{"formula": "AuIr3Ca2Ge4", "sg": "P-4m2, no. 115", "xc": "r2SCAN+SOC", "electronic density of states near the Fermi level (within about 0.4 eV) [states/eV per atom]": 0.524}
{"formula": "ZnAu4LaMg2", "sg": "R-3m, no. 166", "case": "(10-10) surface plane, 3.9-Å-thick slab", "xc": "r2SCAN meta-GGA", "electronic density of states near the Fermi level (within about 0.2 eV) [states/eV per atom]": 0.434}
{"formula": "Al6FeY2", "sg": "Fm-3m, no. 225", "xc": "r2SCAN meta-GGA", "remark": "doubtful", "E_f [eV per atom]": -0.44}
{"formula": "SnNiZr10Sb4", "sg": "C2, no. 5", "case": "Ni_Zr (q = 0) (6-fold site), 32-atom supercell, referenced to the pure elements", "xc": "r2SCAN meta-GGA", "defect formation enthalpy ΔH_f [eV]": 1.47}
{"formula": "Hägg carbide (Fe5C2)", "case": "(001) surface plane, 12.2-Å-thick slab", "xc": "DFT (PBEsol)", "mean NN distance [angstrom]": 1.938, "distance between the top and bottom atomic planes of the slab [angstrom]": 11.16, "shortest nearest-neighbor distance [angstrom]": 1.884}
{"formula": "Cd4S3Te", "sg": "R3m", "case": "As substituting for S (site 2 of 3), 1 in 12", "xc": "HSE06 hybrid DFT", "calculated energy gap between occupied and unoccupied states [eV]": 0.000}
{"formula": "Al2Ni", "sg": "I4/mmm, no. 139", "case": "(100) surface plane, 6.0-Å-thick slab", "xc": "HSE03", "remark": "doubtful", "electronic density of states near the Fermi level (within about 0.2 eV) [states/eV per atom]": 0.418}
{"formula": "Ga3CuIr4", "sg": "Fmmm, no. 69", "xc": "r2SCAN meta-GGA", "electronic density of states near the Fermi level (within about 0.4 eV) [states/eV per atom]": 0.339}
{"formula": "LaBaPSe", "sg": "R3m, no. 160", "xc": "DFT (PBEsol)", "bulk modulus K [GPa]": 55}
{"formula": "CdPb4S5", "sg": "I4/m, no. 87", "xc": "r2SCAN meta-GGA", "volume [A^3/atom]": 25.5}
{"formula": "1T-titanium diselenide", "case": "Mo_Ti, 1 out of 9", "xc": "HSE06 hybrid DFT", "electronic density of states near the Fermi level (within about 0.4 eV) [states/eV per atom]": 0.151, "spin polarization P close to the Fermi level [%]": 43.41, "total magnetization of the cell [μB]": 2.377, "largest atomic spin magnetic moment [μB]": 1.836}
{"formula": "Si11C", "sg": "P-4m2, no. 115", "xc": "DFT (PBEsol)", "electronic density of states near the Fermi level (within about 0.4 eV) [states/eV per atom]": 0.076}
{"formula": "Zn4Se3Te", "sg": "I-42m, no. 121", "xc": "DD-r2SCANH", "calculated widest band gap in the vicinity of the Fermi level [eV]": 2.438, "calculated energy gap between occupied and unoccupied states [eV]": 2.438}
{"formula": "CsRbHgTe", "sg": "F-43m", "case": "neutral Rb-on-Cs antisite, 32-atom cell, from the pure elements", "xc": "SCAN+rVV10", "defect formation enthalpy ΔH_f [eV]": 0.04}
{"formula": "InPtRhHf", "sg": "I-4m2, no. 119", "xc": "MACE-MPA-0 (machine-learned potential)", "remark": "without LO-TO splitting", "ω_max(Γ) [1/cm]": 171}
{"formula": "CuV2F12", "sg": "P-1", "case": "sheet, 1 layer", "xc": "BEEF-vdW", "magnetic moment [Bohr magnetons per atom]": 0.07}
{"formula": "Hf4Co7Ge6", "sg": "Im-3m", "xc": "AM05+SOC", "electronic density of states near the Fermi level (within about 0.4 eV) [states/eV per atom]": 0.522}
{"formula": "VMo3S5Se3", "sg": "P3m1, no. 156", "case": "v_Se (q = 0) (site 2 of 3), 36 atoms/cell", "xc": "mBEEF", "electronic density of states near the Fermi level (within about 0.4 eV) [states/eV per atom]": 0.147, "spin polarization P close to the Fermi level [%]": -21.37, "total magnetization of the cell [μB]": 2.959, "largest atomic spin magnetic moment [μB]": 1.154}
{"formula": "Zr2ScN3", "sg": "P-3m1, no. 164", "case": "(10-10) surface plane, 11.1-Å-thick slab", "xc": "DFT (PBEsol)", "work function [eV]": 3.99}
{"formula": "AlZn2PdPt2Ti3", "sg": "Amm2, no. 38", "case": "(010) surface plane, 19.3-Å-thick slab", "xc": "MACE-MPA-0 (machine-learned potential)", "surface energy σ [J m-2]": 1.95}
{"formula": "Zn2Rh4TiGe", "sg": "P4/mmm, no. 123", "case": "Si_Ge, 1 out of 4", "xc": "HISS", "electronic density of states near the Fermi level (within about 0.4 eV) [states/eV per atom]": 0.211}
{"formula": "Pt3Co7Fe4", "sg": "P4mm, no. 99", "case": "Mo_Fe (site 3 of 4), dopant: Mo, 25%", "xc": "DFT (PBEsol)", "electronic density of states near the Fermi level (within about 0.4 eV) [states/eV per atom]": 0.995, "spin polarization P close to the Fermi level [%]": -39.38, "total magnetization of the cell [μB]": 20.04, "largest atomic spin magnetic moment [μB]": 2.704}
{"formula": "Zn6CuIr", "sg": "Pmm2, no. 25", "xc": "HISS", "electronic density of states near the Fermi level (within about 0.4 eV) [states/eV per atom]": 0.226}
{"formula": "Al3InAsSb3", "sg": "Pm, no. 6", "case": "As_Sb (q = 0) (next to 4 Al), 32-atom supercell, referenced to the pure elements", "xc": "HSE06 hybrid DFT", "remark": "doubtful: it includes the strain energy of another functional's geometry", "defect formation enthalpy ΔH_f [eV]": -0.34}